At the DFT-LDA level, Pb2TeS in Pmmm shows a theoretical band gap of 0.0 eV.
At the GFN1-xTB (tight binding) level, Mo$_{3}$S$_{2}$Se$_{4}$ in Cm (remark: doubtful: it relaxed to a cell whose proportions differ from the given one's by over 8%) shows a mean electron mass of 0.94 electron masses.